Calculated properties

| Formula | Space group | Case | Theory | Remark | Result |
|---|---|---|---|---|---|
| Pt<sub>2</sub>Ni<sub>5</sub>Fe<sub>4</sub> | #12 | - | r2SCAN with spin–orbit coupling | - | anisotropy constant K 0.13 MJ/m³; magnetocrystalline anisotropy (MCA) 0.012 meV per magnetic atom |
| Cu<sub>5</sub>Pt<sub>6</sub>Fe | #71 | - | r2SCAN with spin–orbit coupling | - | Fe orbital moment for magnetization along the b axis 0.074 Bohr magnetons; iron orbital moment m<sub>orb</sub> for S ∥ a 0.064 Bohr magnetons |
| Y<sub>6</sub>IO<sub>12</sub> | #148 | - | DFT-r2SCAN | - | formation energy from the elements -3.17 eV atom⁻¹ |
| Zn<sub>2</sub>MoO<sub>7</sub>Te | #4 | free holes | r2SCAN with spin–orbit coupling | The holes are so heavy that they may hop rather than move in bands, which the calculation assumes | maximum S²σ/τ at 300 K 10 ×10¹⁰ W/(m K² s); maximum S²σ/τ at 600 K 11 ×10¹⁰ W/(m K² s); maximum S²σ/τ at 900 K 11 ×10¹⁰ W/(m K² s) |
| V<sub>2</sub>CAs MAX phase | - | - | r2SCAN0 | - | formation energy from the elements -0.64 eV atom⁻¹ |
| TaTlS<sub>3</sub> | #62 | gadolinium replacing thallium (Gd<sub>Tl</sub>), in the growth that favours it most | r2SCAN with HSE06 band edges | further charges may be stable | formation energy ΔE<sub>f</sub> with the Fermi level at the center of the bandgap 0.22 eV |
| P-4m2 AlInP<sub>2</sub>(100) [zincblende (110)] covered by R-3m KBiS<sub>2</sub>(10-14) | - | - | r2SCAN+rVV10 with HSE06 band edges | this method missed its lab check | CBO (KBiS<sub>2</sub> relative to AlInP<sub>2</sub>) -1.41 eV |
| AuNiFe<sub>2</sub> | #99 | - | r2SCAN with spin–orbit coupling | - | anisotropy constant K 0.91 MJ/m³; magnetocrystalline anisotropy (MCA) 0.099 meV per magnetic atom; anisotropy field 1.6 T; hardness parameter κ 0.73; BH_max limit 423 kJ/m³ |